First-principles data

Mg2CuZnO4 in P4/mmm was studied in r2SCAN, where its formation energy equals -2.1 eV/atom. Within PBEsol, Ge4SeTe3 in C2/m is found to have a formation energy of -0.1 eV/atom. Within optB88-vdW, Fe5Pt3Ni4 in Pm (remark: doubtful: it includes the strain energy of another functional's geometry) is found to have a formation energy of -0.1 eV/atom. Mg4GeSiO8 in P3m1 was studied in PBE (remark: doubtful: it includes the strain energy of another functional's geometry), where its formation energy equals -2.5 eV/atom.